DFT results

α-quartz SiO₂, Al_Si center, minimum-energy configuration at every charge state; DD-r2SCAN (remark: the supercell may bias an open shell's anisotropy; not checked against measurements); formation energy sensitivity to equibiaxial tensile strain in the (001) plane for the defect with charge 0, ∂E_form/∂ε: -42 meV/%; rate of change of the formation energy with uniaxial-stress tensile strain along [100], q = 0, lowest value over orientations: -26 meV/%; strain derivative of the defect formation energy for uniaxial stress along [100] (tensile strain positive), charge state 0, maximum over defect orientations: -4 meV/%